Formula  Symmetry  Case  measured  Method  Compression modulus [GPa]
Ca₂FeRu₃Si₂P₂  Ima2, orthorhombic  -  -  PET-OMat-S (machine-learned potential)  112
Ca2CoZn2  Immm  -  -  PET-OMat-S (machine-learned potential)  45
Ti3C2N  Immm  -  -  PET-OMat-S (machine-learned potential)  248
KLaTi₂O₆  Fm3̄m, cubic  -  -  LDA+U  204
GaVO4  Cmmm  on the lattice of GaTaO4  -  PET-OMat-S (machine-learned potential)  100
Mg₂Hg₂SSe₃  P3m1, trigonal  on the lattice of Mg2Cd2SSe3  -  MACE-MPA-0 (machine-learned potential)  45
La₆YSe₈  Fm3̄m, cubic  -  -  PBEsol  66
CoCu2  P-3m1  -  -  PET-OMat-S (machine-learned potential)  157
FeVSb2O8F2  P-1  -  -  PET-OMat-S (machine-learned potential)  67
Lu₂AuCu  Pmc2₁, orthorhombic  -  -  PET-MAD-S 1.6 (machine-learned potential)  86
Mg₂TiPb  P4/mmm, tetragonal  on the lattice of Mg2TiHg  -  PBEsol  89
BiNbO4  P2/c  -  -  SevenNet-0 (machine-learned potential)  80
TaTi₂  Fd3̄m, cubic  -  -  r2SCAN  139
Cd₂HgS₂Te  I4̄m2, tetragonal  -  -  Stillinger-Weber (force field)  55
Al₂NbW₅  Cmmm, orthorhombic  -  -  r2SCAN  237
CH4N2Te  P21/c  -  -  rVV10  13
Ag3Cd  Pm-3m  on the lattice of Ag3In  -  PBEsol  95
CaLi₄P₂  Cmmm, orthorhombic  -  -  PET-MAD-S 1.6 (machine-learned potential)  34
Fe₃Co₄Ni₅  P4/mmm, tetragonal  -  -  EAM (force field)  160
PbSrSTe  R3m, rhombohedral  -  -  PET-MAD-S 1.6+D3(BJ) (machine-learned potential)  44
LiIrSn₂O₆  R3, rhombohedral  on the lattice of LiIrPb2O6  -  PBEsol  65
Ti5Pt4Au  P4/mmm  -  -  HSE06  204
hcp Ni  P63/mmc  -  Ni (fcc, Fm-3m): bulk modulus = 177.3 GPa  SevenNet-0 (machine-learned potential)  216
CoPt₂PdSi₄  Pm, monoclinic  -  -  PET-OMat-S (machine-learned potential)  171
TiPdGe  F4̄3m, cubic  -  -  SevenNet-0 (machine-learned potential)  123
GaAlPSb  P3m1, trigonal  -  -  PBEsol  62
GaAl₃P₃Bi  R3m, rhombohedral  -  -  GFN1-xTB (tight binding)  57
HgCoS₂  R3̄m, rhombohedral  -  -  PBEsol  73
MgY2Ag  P4/mmm  -  -  PET-OMat-S (machine-learned potential)  49
PtNiAl₂  I4̄m2, tetragonal  -  -  r2SCAN  190
zirconium nickel stannide half-Heusler  -  -  -  PBEsol  135
Cu₂InAlS₂Se₂  P1, triclinic  -  -  PET-OMAD-S+D3(BJ) (machine-learned potential)  78